{"compound": "o-hafnium dioxide", "space_group": "Pca21, No. 29", "system": "nearest-neighbor Si_{Hf}–Vac_{O} pair, charge +1, spin 1/2, on the O site with 4 Hf at a mean 2.18 Å, about C1 symmetry, nucleus: Hf with 6 O at 2.02 to 2.26 Å, with the most spin", "method": "HSE06", "remark": "hardly checked against measurements for such a metal; the electron may be partly the host's own; the orbital term is left out, and may be large; the isotropic part lacks core polarization", "principal component of A(¹⁷⁷Hf) with the smallest absolute value [MHz]": 140, "¹⁷⁷Hf A-tensor eigenvalue of intermediate magnitude [MHz]": 147, "principal component of A(¹⁷⁷Hf) with the largest absolute value [MHz]": 179}
{"compound": "HfZrO4 (hafnium zirconate)", "space_group": "Pc, No. 7", "system": "nearest-neighbor C_{O}–Sc_{Hf} pair, polar orthorhombic phase, Hf and Zr in alternate (001) planes, charge 0, spin 1/2, on the O site with 2 Hf and 1 Zr at a mean 2.11 Å, about C1 symmetry, nucleus: Hf with 6 O at 2.09 to 2.39 Å and 1 C at 2.23 Å, 2.23 Å from the atom with the most spin", "method": "HSE06", "remark": "this charge is never the stable one; the isotropic part lacks core polarization", "principal component of A(¹⁷⁷Hf) with the smallest absolute value [MHz]": 194, "¹⁷⁷Hf A-tensor eigenvalue of intermediate magnitude [MHz]": 195, "principal component of A(¹⁷⁷Hf) with the largest absolute value [MHz]": 244}